Simulation summary

## BaSrAl4O8 (Imm2), neutral oxygen vacancy (site 2 of 3), relative to the pure elements, supercell of 28 atoms
r2SCAN results
formation energy E_f: 6.43 eV

## inverse perovskite Ca3TlN, neutral calcium antisite on the thallium site, relative to the pure elements, supercell of 40 atoms
LDA results
remark: doubtful
formation energy E_f: 1.72 eV

## HgZnS2 (Pm), neutral zinc antisite on the mercury site (site 3 of 3), relative to the pure elements, supercell of 24 atoms
r2SCAN results
formation energy E_f: -1.63 eV

## Cs2PdAuO4 (Amm2), neutral palladium vacancy, relative to the pure elements, supercell of 32 atoms
HSE06 results
remark: doubtful: it includes the strain energy of another functional's geometry
formation energy E_f: 5.12 eV

## MgGa6Al (P4/mmm), neutral magnesium vacancy, relative to the pure elements, supercell of 32 atoms
PBEsol results
formation energy E_f: 0.68 eV

## SrIn6Ga2 (P4/mmm), neutral interstitial hydrogen atom, relative to the pure elements, supercell of 36 atoms
r2SCAN+D3(BJ) results
remark: doubtful: it includes the strain energy of another functional's geometry
formation energy E_f: 0.62 eV

## ScBiO3 (P-1), neutral oxygen vacancy (next to 1 Bi and 1 Sc), relative to the pure elements, supercell of 30 atoms
WC results
remark: doubtful: it includes the strain energy of another functional's geometry
formation energy E_f: 3.43 eV

## In3NP2 (Cm), neutral indium vacancy (site 4 of 6), relative to the pure elements, supercell of 36 atoms
HSE06 results
remark: doubtful: it includes the strain energy of another functional's geometry
formation energy E_f: 3.00 eV

## MgY2HfO6 (P21/c), neutral magnesium vacancy, relative to the pure elements, supercell of 40 atoms
PBEsol results
formation energy E_f: 9.21 eV

## CuGePSe (R3m), neutral phosphorus antisite on the selenium site, relative to the pure elements, supercell of 28 atoms
r2SCAN results
formation energy E_f: 0.65 eV

## TaNbW2Co12 (P3m1), neutral tungsten vacancy (site 2 of 2), relative to the pure elements, supercell of 48 atoms
PBEsol results
remark: doubtful: the cells may be in different spin or electronic states, so their differences needn't come from the stated change
formation energy E_f: 4.50 eV

## V3SnO8 (P2), neutral V vacancy (site 2 of 3), 24-atom cell, from the pure elements
BLYP results
remark: doubtful: it includes the strain energy of another functional's geometry
formation energy E_f: 5.54 eV